Calculated properties

We ran rev-vdW-DF2 on FeNiTe (P-3m1, No. 164) and found that its lattice constant a is 4.001 Å, its lattice constant c is 7.610 Å, its density is 7.621 g/cm³ and its mean distance to the nearest neighbour is 2.476 Å.
When SrPb2Te2Se (Immm, No. 71) is calculated with r2SCAN meta-GGA, the lattice constant a is 4.583 Å, the lattice constant b is 6.462 Å, the lattice constant c is 13.75 Å, the density is 6.819 g/cm³ and the mean distance to the nearest neighbour is 3.189 Å.
When MgCu2SiTe3S (Pc, No. 7) is calculated with r2SCAN meta-GGA, the lattice constant a is 6.813 Å, the lattice constant b is 7.105 Å, the lattice constant c is 10.69 Å, the density is 4.894 g/cm³, the mean distance to the nearest neighbour is 2.381 Å and the β of the conventional cell is 128.8 °.
When ZrTiIr (Imma) (-1% biaxial strain in the (001) plane) is calculated with r2SCAN meta-GGA, the lattice constant a is 5.325 Å, the lattice constant b is 5.459 Å, the lattice constant c is 7.164 Å, the density is 10.57 g/cm³, the mean distance to the nearest neighbour is 2.735 Å and the shortest distance from Ir to its first shell of neighbours is 2.616 Å.
We ran r2SCAN meta-GGA on Pt10CdIn (Cmmm, No. 65) (+1.6% equibiaxial strain in (001)) and found that its lattice constant a is 4.079 Å, its lattice constant b is 12.24 Å, its lattice constant c is 7.707 Å, its density is 18.80 g/cm³, its mean distance to the nearest neighbour is 2.783 Å and its shortest distance from In to its first shell of neighbours is 2.802 Å.
When ordered Sn0.625Ge0.375O (P4mm, No. 99) (-0.75% equibiaxial strain in (001)) is calculated with r2SCAN+rVV10, the lattice constant a is 3.685 Å, the lattice constant c is 18.50 Å, the density is 6.208 g/cm³, the mean distance to the nearest neighbour is 2.136 Å, the shortest distance from Sn to its first shell of neighbours is 2.190 Å and the longest distance from Sn to its first shell of neighbours is 2.197 Å.
When BN (P-6m2) is calculated with r2SCAN+rVV10, the lattice constant a is 2.502 Å, the lattice constant c is 6.450 Å, the density is 2.357 g/cm³, the mean distance to the nearest neighbour is 1.445 Å, the shortest distance from N to its first shell of neighbours is 1.445 Å and the longest distance from N to its first shell of neighbours is 1.445 Å. In experiments on it, a = 2.504, c = 6.661 Å (α, hexagonal). In experiments on BN (zincblende, F-43m), the density is 3.45 g/cm³ (298 K).
We ran r2SCAN meta-GGA on Zr6FeGaSn (P-6) (-3% biaxial strain in the (0001) plane) and found that its lattice constant a is 7.708 Å, its lattice constant c is 3.533 Å, its density is 7.231 g/cm³, its mean distance to the nearest neighbour is 2.755 Å, its shortest distance from Sn to its first shell of neighbours is 2.997 Å and its longest distance from Sn to its first shell of neighbours is 3.533 Å.
When MnFePtNi (Pmmm, No. 47) (P = 3 GPa) is calculated with DFT (PBEsol), the lattice constant a is 3.620 Å, the lattice constant b is 3.641 Å, the lattice constant c is 3.666 Å, the density is 12.53 g/cm³ and the mean distance to the nearest neighbour is 2.567 Å.
When Pb5S2Se2Te (C2/m, No. 12) ([010] axis strained uniaxially by -1.5%) is calculated with HSE06 hybrid DFT, the lattice constant a is 13.75 Å, the lattice constant b is 6.111 Å, the lattice constant c is 9.728 Å, the density is 7.943 g/cm³, the mean distance to the nearest neighbour is 2.973 Å and the shortest distance from S to its first shell of neighbours is 2.910 Å.
When Zr4N2O5 (I4cm, No. 108) (+1% equibiaxial strain in (110)) is calculated with r2SCAN meta-GGA, the lattice constant a is 10.22 Å, the lattice constant c is 10.19 Å, the density is 5.903 g/cm³, the mean distance to the nearest neighbour is 2.165 Å, the shortest distance from O to its first shell of neighbours is 2.143 Å and the longest distance from O to its first shell of neighbours is 2.316 Å.
When Ag2CdSiS2Se2 (C2, No. 5) (-1.6% equibiaxial strain in (001)) is calculated with HSE06 hybrid DFT, the lattice constant a is 12.91 Å, the lattice constant b is 5.592 Å, the lattice constant c is 5.787 Å, the density is 5.059 g/cm³, the mean distance to the nearest neighbour is 2.323 Å and the shortest distance from Cd to its first shell of neighbours is 2.589 Å.